First-principles data

Q: What does r²SCAN give for TiVSi2 (space group #25) (-1.2% (010) biaxial strain)?
A: The longest V bond length in the first coordination shell is 2.864 Å and the ε⊥ (normal to the (010) plane) is 1.253 %.

Task: estimate the PBEsol result for ScVSi2 (space group Pmc21) (+1.5% uniaxial strain along [001]).
Answer: longest V bond length in the first coordination shell 2.745 Å and average transverse strain -0.426 %

Q: What does PBEsol give for ordered Na0.5Li0.5VO3 (space group #15) (+2% (001) biaxial strain)?
A: The longest V bond length in the first coordination shell is 1.788 Å and the ε⊥ (normal to the (001) plane) is -0.822 %.

Task: estimate the PBEsol result for Li3VO4 (space group #31) (+0.75% (001) biaxial strain).
Answer: longest V bond length in the first coordination shell 1.722 Å and ε⊥ (normal to the (001) plane) -0.727 %

Task: estimate the PBE result for PtV2P2Br2 (space group C2/m) (+1% uniaxial strain along [100]).
Answer: longest V bond length in the first coordination shell 2.376 Å and average transverse strain -0.364 %

Q: What does PBE+D3(BJ) give for TaVSe5 (space group #6) (+1% (001) biaxial strain)?
A: The longest V bond length in the first coordination shell is 2.347 Å and the ε⊥ (normal to the (001) plane) is -0.237 %.

Task: estimate the r²SCAN result for VWN2 (space group #25) (uniaxially strained by -0.8% along [001]).
Answer: longest V bond length in the first coordination shell 2.115 Å and average transverse strain 0.156 %

Q: What does PBE give for ZnV2O6 (space group C2/m) (+2.4% biaxial strain in the (100) plane) (remark: doubtful: this method may have relaxed the cell to another structure than the given one)?
A: The longest V bond length in the first coordination shell is 2.050 Å and the ε⊥ (normal to the (100) plane) is -1.748 %.

Task: estimate the PBEsol result for Nb2VN3 (space group #71) (P = 1.5 GPa).
Answer: longest V bond length in the first coordination shell 2.151 Å and relative volume change -0.460 %

Q: What does PBE give for V2NbTa2C5 (space group #71) (uniaxially strained by -1.2% along [010])?
A: The longest V bond length in the first coordination shell is 2.188 Å and the average transverse strain is 0.197 %.

Task: estimate the PBEsol result for Zr2VRu3Si3 (space group #38).
Answer: longest V bond length in the first coordination shell 3.013 Å

Task: estimate the PBE result for β-Zn2V2O7 (space group #12) (P = 1.5 GPa).
Answer: longest V bond length in the first coordination shell 1.757 Å and relative volume change -3.694 %